Simulation summary

With ωB97M-V with measured sublimation enthalpies, we obtain for the reaction Rh(cod)Cp(g) + 1/9 (CH3)3CNH2(g) → Rh(s) + 5/6 cod(g) + 7/6 CpH(g) + 5/18 CH3CCH(g) + 1/9 HCN(g) (cod: 1,5-cyclooctadiene) (remark: this method missed its lab check) a ΔrH(298 K) of 0.72 eV.
With ωB97M-V with measured sublimation enthalpies, we obtain for the reaction Ru(Me-amd)2(CO)2(g) + 4 O2(g) → Ru(s) + 4 CO2(g) + 4 HCN(g) + 2 CO(g) + 7 H2(g) (Me-amd: N,N'-dimethylacetamidinate) (remark: this method missed its lab check) a ΔrH(298 K) of -9.86 eV.
With ωB97M(2) with measured sublimation enthalpies, we obtain for the reaction MoOCl4(g) + 2 SiH(CH3)3(g) → Mo(s) + 2 SiCl2(g) + CO(g) + 5/2 H2(g) + 5 CH3(g) (remark: the same calculation in ωB97M-V missed its lab check) a ΔrH(298 K) of 12.39 eV.
Calculations on the reaction Ir(C2H4)2Cp(g) + 49/4 O2(g) → Ir(s) + 9 CO2(g) + 13/2 H2O(g) with ωB97M(2) with measured sublimation enthalpies (remark: the same calculation in ωB97M-V missed its lab check) yield a ΔrH(298 K) of -53.67 eV.
With CCSD(T) with measured sublimation enthalpies and rev-vdW-DF2's formation energy of the solid, we obtain for the reaction 6 Al(CH3CH(CH2)CH3)3(g) + Ru(chd)(CO)3(g) → RuAl6(s) + C6H6(g) + 9 CH3CH(CH3)CH3(g) + 9 CH3C(CH2)CH3(g) + 3 CO(g) + H2(g) (chd: 1,3-cyclohexadiene) a ΔrH(298 K) of -0.50 eV.